Calculated properties

formula & space group & case & theory & remark & isotropic HFCC for lanthanum-139 [MHz] & anisotropic ¹³⁹La hyperfine coupling constant b (A∥ = a + 2b) [MHz] \\
\hline
hexagonal La$_2$O$_3$ & P-3m1, no. 164 & Sc substituting for La, charge -1, spin 1/2, about Cs symmetry, nucleus: La with 7 O at 2.34 to 2.84 Å, with the most spin & r²SCAN on HSE06 geometries & hardly checked against measurements for such a metal; the cell is far too small for this state; the orbital term is left out, and may be large; the isotropic part lacks core polarization & 12.5 & 4.59 \\